Relaxed structures from a DFT study of these cases:
- a Si dangling bond (backed by two N and one O) with added S near the interface of Si4O5N2 on Si(001)
- a Si dangling bond (backed by two N and one O) near the interface of Si4O5N2 on Si(001)

They can include metastable forms and reference structures, such as a clean host or a free molecule. Learned potentials proposed many of the starting structures, and made any amorphous part.

A periodic cell (H5N22O54SSi154, charge +1), relaxed in HSE06:
236
Lattice="11.5491 0 0 0 11.5491 0 -0.5436 -0.5228 28.8671" pbc="T T T"
O 10.923 7.286 0.163
O 0.405 11.363 0.339
O 3.316 11.337 0.363
Si 10.314 11.426 0.528
Si 9.317 3.842 0.576
O 5.183 6.045 0.635
Si 2.191 3.593 0.693
Si 4.597 7.55 0.694
Si 4.954 11.262 0.652
Si 5.184 3.308 0.866
Si 9.486 7.459 1.002
Si 2.292 7.594 1.04
Si 1.857 11.364 1.147
Si 9.574 1.796 1.832
O 5.549 8.08 1.904
Si 9.571 9.584 1.977
Si 5.488 5.253 2.074
Si 1.806 5.545 2.064
Si 5.488 1.469 2.157
Si 9.404 5.525 2.229
Si 1.849 1.841 2.253
Si 5.541 9.676 2.319
Si 1.83 9.431 2.397
Si 7.593 1.725 3.272
Si 11.363 1.864 3.427
Si 7.418 5.604 3.43
Si 11.412 5.57 3.449
Si 7.633 9.656 3.401
Si 3.663 5.573 3.534
Si 11.35 9.457 3.53
Si 3.704 1.73 3.652
Si 3.695 9.576 3.764
Si 7.509 3.648 4.741
Si 7.513 7.612 4.71
Si 7.593 -0.062 4.825
Si 11.363 7.504 4.829
Si 11.37 11.451 4.791
Si 3.71 3.691 4.93
Si 11.386 3.707 4.869
Si 3.708 7.521 4.894
Si 3.645 11.456 5.072
Si 9.412 7.533 6.145
Si 9.484 -0.107 6.198
Si 1.753 3.683 6.242
Si 5.657 3.669 6.221
Si 9.422 3.696 6.167
Si 1.742 7.534 6.197
Si 5.658 7.554 6.191
Si 5.669 11.424 6.226
Si 1.668 -0.114 6.262
Si 9.425 5.624 7.537
Si 1.712 9.474 7.537
Si 9.448 9.478 7.511
Si 1.727 1.78 7.614
Si 5.637 1.763 7.595
Si 9.46 1.79 7.572
Si 1.751 5.625 7.58
Si 5.662 5.621 7.554
Si 5.629 9.48 7.553
Si 3.686 1.747 8.912
Si 7.545 1.751 8.945
Si 3.708 5.627 8.906
Si 7.547 5.616 8.95
Si 11.356 5.627 8.917
Si 3.655 9.489 8.862
Si 7.546 9.483 8.912
Si 11.36 9.48 8.899
Si 11.368 1.776 8.956
Si 3.691 3.671 10.245
Si 3.666 7.589 10.24
Si -0.173 -0.167 10.301
Si 3.665 -0.175 10.269
Si 7.532 -0.165 10.32
Si -0.175 3.694 10.283
Si 7.534 3.667 10.281
Si -0.174 7.579 10.26
Si 7.542 7.568 10.27
Si 5.565 -0.178 11.649
Si 9.454 3.631 11.624
Si 1.773 3.667 11.608
Si 5.598 3.682 11.616
Si 1.748 7.543 11.631
Si 5.591 7.637 11.585
Si 9.468 7.589 11.619
Si 1.767 -0.184 11.664
Si 9.466 -0.172 11.679
Si 9.48 5.603 12.839
Si 5.525 5.684 12.84
Si 1.75 5.581 12.949
Si 5.585 1.748 12.989
Si 1.747 1.755 13.011
Si 1.803 9.446 13.046
Si 9.453 1.734 13.059
Si 5.635 9.493 13.078
Si 9.447 9.475 13.062
Si 7.505 5.764 14.02
Si -0.213 5.424 14.239
Si 3.677 5.674 14.302
Si -0.14 1.722 14.445
Si 7.486 1.719 14.373
Si 3.663 1.872 14.38
Si -0.145 9.372 14.369
Si 3.722 9.396 14.463
Si 7.558 9.6 14.505
Si 7.321 3.853 15.266
Si -0.146 7.334 15.533
Si 7.505 7.522 15.573
Si 3.876 -0.124 15.661
Si -0.271 3.619 15.844
Si 3.587 3.823 15.753
Si -0.209 11.25 15.8
Si 3.71 7.457 15.882
Si 7.64 -0.024 16.031
Si 1.85 0.324 16.559
Si 9.045 3.836 16.74
Si 5.613 4.43 16.774
Si 9.448 7.04 16.756
Si 5.759 6.777 16.935
Si 1.652 6.886 16.954
Si 1.681 4.368 17.094
Si 5.604 -0.029 17.288
H 1.79 1.542 17.394
N 9.267 5.395 17.413
Si 9.66 -0.043 17.497
O 8.268 2.721 17.745
O 5.31 10.106 18.113
O 1.306 7.856 18.239
O 6.014 3.931 18.32
N 5.612 1.336 18.406
N 9.705 7.613 18.379
O 9.42 10.212 18.43
O 10.218 1.098 18.546
O 6.236 6.927 18.495
Si 6.875 2.584 18.587
O 1.938 3.63 18.553
Si 9.657 5.997 18.949
N 3.464 -0.095 19.38
Si 9.294 8.905 19.379
Si 4.363 9.942 19.445
O 11.091 5.45 19.466
O 3.345 8.686 19.523
Si 1.746 8.374 19.705
Si 4.483 1.297 19.756
Si 7.083 7.037 19.88
N 0.989 1.454 20.002
N 7.706 8.657 19.958
Si 10.814 1.263 20.068
O 7.376 2.293 20.081
Si 1.854 3.014 20.057
N 8.447 5.929 20.126
N 1.099 9.961 20.146
Si 1.95 -0.044 20.234
N 3.398 2.436 20.61
O 1.323 7.086 20.676
O 10.258 8.949 20.721
O 5.342 9.755 20.713
O 7.516 -0.32 20.784
Si 0.398 5.701 20.829
O 10.536 -0.071 20.913
O 10.099 2.443 20.919
H 6.082 6.814 20.926
O 1.281 4.289 20.963
Si 6.938 9.734 21.027
Si 7.024 1.166 21.211
Si -0.26 10.089 21.247
N 5.335 1.15 21.297
Si 8.975 5.653 21.743
N 10.713 5.872 22.038
Si 3.895 1.577 22.114
S 2.656 -0.156 22.2
O 8.582 4.152 22.19
Si 9.201 2.669 22.279
O 7.939 1.649 22.444
O 8.043 6.704 22.542
O 7.224 9.256 22.553
O 0.232 10.191 22.779
Si 7.177 7.821 23.317
O 5.597 7.431 23.388
O 10.092 2.488 23.595
O 3.903 1.982 23.677
Si 10.935 6.158 23.736
H 1.163 4.653 23.786
O 10.786 7.73 24.107
Si 1.002 10.894 24.145
N 0.834 5.448 24.316
H 7.054 4.391 24.373
O 9.595 5.539 24.429
O 3.222 8.124 24.378
O 0.029 0.586 24.489
Si 4.693 7.537 24.728
O 2.442 -0.058 24.762
Si 10.493 1.678 24.936
N 7.808 7.778 24.908
Si 3.568 1.053 25.046
N 0.877 9.495 25.14
N 7.09 4.985 25.187
Si 8.364 6.117 25.316
O 4.596 6.06 25.422
Si 10.912 8.762 25.359
O 4.943 0.325 25.475
O 9.783 9.91 25.467
O 9.247 0.923 25.638
Si 2.187 8.523 25.583
N 5.375 8.651 25.849
O -0.486 2.767 25.975
Si 1.332 5.559 25.972
Si 7.058 8.864 26.044
N 7.28 10.585 26.053
O 3.071 2.035 26.21
Si 5.736 5.184 26.206
O 1.779 7.085 26.209
Si 8.916 11.023 26.276
O 2.479 4.518 26.432
Si 5.949 -0.052 26.704
O 10.896 7.928 26.74
O 2.951 9.344 26.731
N 5.11 3.724 26.854
N 8.873 6.192 26.932
N -0.014 5.253 27.006
Si 3.417 3.365 27.079
Si 4.461 9.115 27.214
Si -0.396 3.61 27.347
O 6.495 1.327 27.36
O 6.309 6.074 27.443
Si 10.463 6.523 27.425
O 7.474 8.412 27.552
Si 7.646 6.832 27.949
N 5.105 10.558 27.914
O 9.236 11.019 27.868
Si 6.073 2.78 27.977
O 0.709 2.871 28.251
O 9.852 3.552 28.269
O 4.425 7.919 28.284
O 7.41 3.471 28.559
H 1.226 7.291 28.55
N 3.185 3.051 28.783

A periodic cell (H5N22O54SSi154, charge -1), relaxed in HSE06:
236
Lattice="11.5491 0 0 0 11.5491 0 -0.5436 -0.5228 28.8671" pbc="T T T"
O 10.977 7.343 0.129
O 0.435 11.376 0.339
O 3.343 11.347 0.359
Si 9.363 3.859 0.545
Si 10.343 11.438 0.514
O 5.211 6.064 0.634
Si 4.984 11.275 0.637
Si 2.207 3.62 0.682
Si 4.63 7.571 0.686
Si 5.2 3.327 0.866
Si 9.544 7.484 0.98
Si 2.323 7.612 1.024
Si 1.886 11.38 1.143
Si 9.6 1.812 1.816
O 5.57 8.095 1.908
Si 9.598 9.599 1.973
Si 5.514 5.27 2.072
Si 1.829 5.566 2.058
Si 5.503 1.483 2.151
Si 1.868 1.861 2.244
Si 9.45 5.544 2.202
Si 5.562 9.694 2.317
Si 1.852 9.443 2.389
Si 7.612 1.738 3.263
Si 11.38 1.872 3.422
Si 7.455 5.617 3.412
Si 11.437 5.583 3.45
Si 7.655 9.664 3.398
Si 3.684 5.585 3.531
Si 11.372 9.468 3.529
Si 3.717 1.74 3.65
Si 3.712 9.586 3.76
Si 7.524 3.661 4.736
Si 7.528 7.618 4.708
Si 7.603 -0.052 4.821
Si 11.373 7.514 4.832
Si 11.38 11.46 4.793
Si 3.717 3.702 4.93
Si 11.396 3.715 4.869
Si 3.716 7.532 4.894
Si 3.649 -0.085 5.071
Si 9.49 -0.102 6.2
Si 1.758 3.687 6.247
Si 5.665 3.678 6.22
Si 9.429 3.703 6.173
Si 1.749 7.539 6.203
Si 9.42 7.538 6.151
Si 5.663 7.558 6.19
Si 5.673 11.429 6.224
Si 1.673 -0.11 6.269
Si 1.708 9.476 7.548
Si 9.445 9.482 7.519
Si 1.723 1.784 7.623
Si 5.632 1.767 7.595
Si 9.458 1.793 7.579
Si 1.745 5.629 7.588
Si 5.654 5.627 7.559
Si 9.42 5.629 7.551
Si 5.624 9.482 7.555
Si 3.68 1.744 8.921
Si 7.536 1.75 8.949
Si 3.698 5.626 8.919
Si 11.351 5.625 8.935
Si 3.649 9.487 8.874
Si 7.537 9.484 8.919
Si 11.353 9.479 8.913
Si 11.361 1.772 8.968
Si 7.531 5.623 8.96
Si -0.188 -0.171 10.32
Si 3.646 -0.179 10.286
Si 7.512 -0.169 10.329
Si -0.189 3.687 10.301
Si 3.671 3.666 10.258
Si 7.507 3.669 10.282
Si -0.19 7.579 10.28
Si 3.647 7.586 10.257
Si 7.518 7.574 10.289
Si 1.757 3.639 11.635
Si 9.42 3.624 11.621
Si 5.576 3.66 11.629
Si 5.564 7.645 11.615
Si 9.446 7.592 11.638
Si 1.747 -0.19 11.691
Si 5.546 -0.18 11.665
Si 9.44 -0.172 11.691
Si 1.73 7.544 11.658
Si 9.457 5.592 12.843
Si 5.507 5.67 12.839
Si 5.523 1.734 13.02
Si 1.727 5.565 12.958
Si 1.717 1.736 13.06
Si 9.42 1.742 13.062
Si 1.774 9.441 13.087
Si 5.58 9.504 13.119
Si 9.42 9.476 13.085
Si 7.482 5.741 14.032
Si -0.241 5.397 14.25
Si 3.663 5.643 14.299
Si -0.209 1.675 14.449
Si 7.442 1.695 14.37
Si 3.631 1.766 14.447
Si -0.184 9.395 14.408
Si 3.675 9.44 14.541
Si 7.515 9.604 14.518
Si 7.288 3.825 15.277
Si -0.168 7.323 15.52
Si 7.476 7.511 15.572
Si 3.562 3.773 15.726
Si -0.215 -0.265 15.82
Si 11.243 3.573 15.848
Si 3.641 -0.132 15.855
Si 3.69 7.435 15.862
Si 7.544 -0.03 16.051
Si 9.427 7.022 16.745
Si 9.006 3.809 16.761
Si 5.568 4.405 16.775
Si 1.642 6.821 16.915
Si 5.731 6.753 16.935
Si 1.671 0.117 17.124
H 1.672 1.618 17.057
Si 1.672 4.322 17.072
Si 5.498 -0.065 17.331
Si 9.6 -0.07 17.438
N 9.232 5.38 17.406
O 8.21 2.733 17.788
O 1.327 7.76 18.219
O 5.322 10.06 18.19
O 5.951 3.912 18.322
N 9.68 7.596 18.365
O 9.358 10.186 18.382
O 10.125 1.084 18.497
N 5.579 1.306 18.459
O 6.219 6.898 18.495
Si 6.812 2.568 18.623
O 1.988 3.684 18.557
Si 9.635 5.984 18.938
O 11.065 5.423 19.449
Si 9.272 8.9 19.355
Si 1.765 -0.113 19.516
N 3.514 -0.148 19.517
O 3.34 8.636 19.535
Si 4.363 9.896 19.522
Si 1.733 8.322 19.676
Si 4.461 1.263 19.829
N 0.927 1.49 19.874
Si 7.068 7.027 19.876
Si 10.772 1.275 19.998
Si 1.841 2.984 20.028
N 7.687 8.644 19.954
N 1.051 9.883 20.041
O 7.284 2.317 20.138
N 8.433 5.915 20.125
N 3.369 2.416 20.625
O 1.313 7.04 20.663
O 10.222 8.951 20.691
O 7.468 -0.314 20.792
O 10.536 -0.078 20.822
Si 0.389 5.662 20.803
O 5.337 9.669 20.791
O 10.045 2.43 20.884
H 6.083 6.793 20.934
O 1.25 4.25 20.952
Si 6.939 9.723 21.037
Si -0.255 10.087 21.182
Si 6.957 1.162 21.257
N 5.276 1.107 21.386
Si 8.978 5.629 21.731
N 10.712 5.843 22.022
S 2.381 -0.084 22.141
Si 3.775 1.508 22.148
O 8.575 4.138 22.202
Si 9.186 2.646 22.264
O 7.922 1.634 22.464
O 8.076 6.686 22.559
O 7.285 9.258 22.562
O 0.143 10.137 22.73
Si 7.229 7.825 23.312
O 5.652 7.425 23.39
O 10.107 2.476 23.566
O 3.878 1.989 23.696
H 1.201 4.655 23.749
Si 10.958 6.15 23.707
Si 1.14 10.94 23.96
O 10.805 7.72 24.072
N 0.865 5.444 24.284
O 0.11 0.588 24.425
H 7.106 4.395 24.392
O 9.639 5.529 24.441
O 3.291 8.134 24.35
Si 4.749 7.549 24.722
O 2.505 -0.065 24.842
Si 10.578 1.663 24.882
N 7.849 7.788 24.91
N 0.952 9.512 25.015
Si 3.602 1.057 25.056
N 7.138 4.995 25.202
Si 8.412 6.132 25.309
Si 10.991 8.796 25.276
O 4.648 6.081 25.438
O 9.832 9.912 25.443
O 5.016 0.377 25.479
Si 2.229 8.55 25.525
O 9.336 0.929 25.631
N 5.424 8.67 25.844
O -0.416 2.774 25.93
Si 1.372 5.577 25.933
Si 7.107 8.886 26.036
N 7.335 10.607 26.052
O 3.133 2.04 26.247
Si 5.786 5.203 26.216
O 1.827 7.1 26.157
Si 8.983 11.031 26.25
O 2.517 4.536 26.417
Si 6.001 -0.028 26.7
O 10.969 7.961 26.679
O 2.983 9.331 26.716
N 5.149 3.749 26.869
N 8.926 6.227 26.924
N 0.024 5.275 26.977
Si 3.453 3.387 27.074
Si 4.494 9.131 27.196
Si -0.366 3.626 27.297
O 6.547 1.34 27.392
Si 10.522 6.572 27.384
O 6.361 6.09 27.457
O 7.515 8.438 27.55
Si 7.699 6.86 27.938
N 5.137 10.576 27.904
O 9.283 11.021 27.853
Si 6.102 2.796 27.984
O 0.721 2.904 28.246
O 9.862 3.548 28.201
O 4.471 7.946 28.286
H 1.273 7.305 28.527
O 7.426 3.499 28.584
N 3.205 3.088 28.786

A periodic cell (H5N22O54SSi154, net moment 1 μB), relaxed in HSE06:
236
Lattice="11.5491 0 0 0 11.5491 0 -0.5436 -0.5228 28.8671" pbc="T T T"
O 10.978 7.343 0.129
O 0.435 11.377 0.353
O 3.345 11.351 0.375
Si 9.361 3.862 0.538
Si 10.341 11.441 0.51
O 5.212 6.064 0.638
Si 4.989 11.281 0.632
Si 2.207 3.618 0.674
Si 4.634 7.572 0.684
Si 5.199 3.324 0.855
Si 9.544 7.483 0.973
Si 2.326 7.612 1.02
Si 1.886 11.382 1.148
Si 9.599 1.815 1.819
O 5.573 8.098 1.908
Si 9.594 9.598 1.974
Si 5.516 5.268 2.071
Si 1.832 5.568 2.064
Si 5.508 1.488 2.157
Si 9.452 5.546 2.202
Si 1.866 1.867 2.254
Si 5.565 9.694 2.321
Si 1.851 9.437 2.396
Si 7.615 1.739 3.267
Si 11.378 1.875 3.425
Si 7.459 5.613 3.412
Si 11.439 5.581 3.449
Si 7.656 9.666 3.403
Si 3.686 5.579 3.531
Si 11.369 9.473 3.529
Si 3.721 1.739 3.649
Si 3.71 9.585 3.763
Si 7.526 3.663 4.741
Si 7.529 7.618 4.709
Si 7.606 -0.051 4.826
Si 11.381 -0.088 4.801
Si 11.376 7.516 4.834
Si 3.717 3.701 4.937
Si 11.396 3.719 4.875
Si 3.719 7.528 4.898
Si 3.652 -0.087 5.077
Si 9.49 -0.1 6.206
Si 1.76 3.686 6.25
Si 5.667 3.676 6.222
Si 9.431 3.703 6.176
Si 1.752 7.54 6.203
Si 9.422 7.538 6.15
Si 5.667 7.557 6.191
Si 5.677 11.429 6.228
Si 1.675 -0.109 6.273
Si 9.447 9.482 7.521
Si 1.726 1.785 7.628
Si 5.633 1.769 7.6
Si 9.46 1.795 7.583
Si 1.746 5.63 7.59
Si 5.652 5.627 7.56
Si 9.422 5.631 7.551
Si 1.713 9.476 7.552
Si 5.625 9.482 7.558
Si 3.683 1.743 8.925
Si 3.699 5.627 8.92
Si 11.352 5.627 8.935
Si 3.655 9.487 8.878
Si 7.539 9.483 8.92
Si 11.354 9.479 8.912
Si 7.538 1.749 8.951
Si 11.363 1.771 8.97
Si 7.533 5.623 8.959
Si -0.185 -0.172 10.319
Si 3.648 -0.178 10.289
Si 7.512 -0.168 10.328
Si -0.187 3.688 10.299
Si 3.669 3.668 10.259
Si 7.506 3.671 10.281
Si -0.187 7.579 10.278
Si 3.647 7.585 10.259
Si 7.517 7.574 10.287
Si 1.757 3.639 11.636
Si 9.422 3.622 11.619
Si 5.577 3.66 11.63
Si 5.565 7.644 11.617
Si 9.447 7.593 11.636
Si 1.747 -0.192 11.693
Si 5.549 -0.181 11.668
Si 9.442 -0.174 11.688
Si 1.73 7.546 11.659
Si 9.457 5.593 12.838
Si 5.502 5.669 12.838
Si 5.522 1.736 13.021
Si 1.725 5.567 12.955
Si 1.717 1.735 13.059
Si 9.422 1.739 13.059
Si 1.775 9.44 13.089
Si 5.578 9.504 13.119
Si 9.42 9.476 13.083
Si 7.483 5.739 14.032
Si -0.241 5.397 14.251
Si 3.66 5.643 14.302
Si 7.446 1.692 14.371
Si -0.184 9.397 14.412
Si -0.208 1.672 14.452
Si 3.629 1.763 14.451
Si 3.675 9.442 14.544
Si 7.516 9.603 14.517
Si 7.284 3.823 15.273
Si -0.168 7.324 15.519
Si 7.475 7.51 15.569
Si 3.559 3.772 15.724
Si -0.207 -0.265 15.825
Si 11.245 3.574 15.844
Si 3.634 -0.132 15.861
Si 3.689 7.437 15.862
Si 7.545 -0.033 16.049
Si 9.425 7.02 16.748
Si 9.005 3.808 16.762
Si 5.567 4.405 16.775
Si 1.64 6.823 16.919
Si 5.73 6.754 16.937
Si 1.672 0.114 17.149
H 1.67 1.614 17.063
Si 1.672 4.326 17.074
Si 5.497 -0.067 17.333
Si 9.604 -0.071 17.442
N 9.232 5.378 17.404
O 8.209 2.732 17.783
O 1.324 7.762 18.219
O 5.323 10.058 18.187
O 5.953 3.912 18.318
N 9.676 7.594 18.365
O 9.357 10.183 18.379
O 10.124 1.086 18.496
N 5.581 1.306 18.455
O 6.223 6.898 18.492
Si 6.813 2.566 18.624
O 1.986 3.689 18.554
Si 9.633 5.982 18.941
O 11.064 5.423 19.446
Si 9.269 8.899 19.357
N 3.519 -0.148 19.514
O 3.34 8.635 19.53
Si 4.364 9.894 19.521
Si 1.771 -0.11 19.56
Si 1.735 8.32 19.68
Si 4.463 1.264 19.827
N 0.925 1.499 19.873
Si 7.066 7.027 19.879
Si 10.772 1.278 20
Si 1.841 2.989 20.027
N 7.684 8.644 19.955
O 7.286 2.316 20.136
N 8.43 5.913 20.125
N 1.054 9.878 20.054
N 3.372 2.421 20.617
O 1.313 7.038 20.662
O 10.219 8.95 20.691
O 7.467 -0.314 20.791
O 10.54 -0.079 20.818
Si 0.388 5.662 20.803
O 5.336 9.668 20.791
O 10.041 2.43 20.882
H 6.076 6.792 20.933
O 1.25 4.252 20.951
Si 6.938 9.724 21.039
Si -0.259 10.084 21.185
Si 6.958 1.162 21.258
N 5.276 1.111 21.383
Si 8.976 5.627 21.732
N 10.71 5.843 22.021
S 2.365 -0.057 22.126
Si 3.776 1.521 22.141
O 8.574 4.137 22.205
Si 9.185 2.645 22.264
O 7.921 1.634 22.466
O 8.075 6.685 22.559
O 7.285 9.259 22.563
O 0.138 10.14 22.734
Si 7.229 7.826 23.312
O 5.652 7.427 23.39
O 10.111 2.473 23.563
O 3.881 1.99 23.692
H 1.208 4.663 23.745
Si 10.958 6.151 23.705
Si 1.135 10.937 23.958
O 10.803 7.72 24.071
N 0.866 5.447 24.284
O 0.114 0.588 24.434
H 7.098 4.401 24.387
O 9.64 5.529 24.442
O 3.289 8.137 24.353
Si 4.747 7.551 24.72
O 2.514 -0.076 24.821
Si 10.58 1.663 24.88
N 7.849 7.787 24.91
Si 3.602 1.054 25.046
N 0.951 9.513 25.018
N 7.137 4.994 25.203
Si 8.412 6.131 25.307
Si 10.99 8.796 25.275
O 4.645 6.084 25.439
O 9.831 9.912 25.443
O 5.016 0.378 25.478
Si 2.228 8.551 25.527
O 9.336 0.932 25.632
N 5.424 8.671 25.844
O -0.414 2.775 25.928
Si 1.371 5.579 25.931
Si 7.107 8.886 26.034
N 7.337 10.606 26.053
O 3.128 2.033 26.241
Si 5.783 5.205 26.212
O 1.828 7.101 26.162
Si 8.984 11.033 26.245
O 2.513 4.534 26.418
Si 6.004 -0.027 26.694
O 10.967 7.961 26.68
O 2.98 9.332 26.722
N 5.146 3.748 26.864
N 8.923 6.224 26.925
N 0.024 5.276 26.979
Si 3.451 3.382 27.061
Si 4.493 9.133 27.192
Si -0.369 3.627 27.291
O 6.551 1.34 27.39
Si 10.52 6.572 27.381
O 6.357 6.087 27.46
O 7.512 8.438 27.552
Si 7.695 6.859 27.933
N 5.136 10.58 27.903
O 9.286 11.024 27.853
Si 6.103 2.796 27.974
O 9.857 3.545 28.195
O 0.711 2.904 28.251
O 4.475 7.955 28.292
H 1.269 7.311 28.527
O 7.419 3.501 28.591
N 3.203 3.082 28.781
